Calculated properties

Task: estimate the DFT-HSE06 result for ordered Cd0.5Zn0.5O [P-4m2] (lattice fixed to that of MgZnO2).
Answer: calculated bandgap energy 1.58 eV

Q: What does DFT-HSE06 give for ScAlTe3 [P3m1]?
A: The calculated bandgap energy is 0.82 eV.

Q: What does DFT-HSE06 give for ordered Ge0.875Si0.125 [P3m1] (+1% (0001) biaxial strain)?
A: The calculated bandgap energy is 0.46 eV.

Task: estimate the DFT (LDA) result for Cs2Ni3P2I2 [Fmm2] (-0.5% biaxial strain in the (100) plane).
Answer: calculated bandgap energy 1.17 eV

Q: What does DFT (LDA) give for ordered Sc0.5Al0.5N [Pna2_1] ((100) in-plane biaxial strain of -2.25%, no out-of-plane cell relaxation)?
A: The calculated bandgap energy is 2.24 eV.

Q: What does DFT-PBE give for Sc3AlO6 [Cm] (+1.6% [010] uniaxial strain, lateral dimensions fixed)?
A: The calculated bandgap energy is 3.73 eV.

Q: What does DFT-HSE06 give for Sc4In3YN8 [Pm] (+0.8% (001) biaxial strain)?
A: The calculated bandgap energy is 2.09 eV.

Task: estimate the HSE06@PBE result for zinc-blende ZnS [F-43m].
Answer: calculated bandgap energy 3.43 eV
Experimentally, it has a band gap of 3.68 eV (zincblende, 300 K).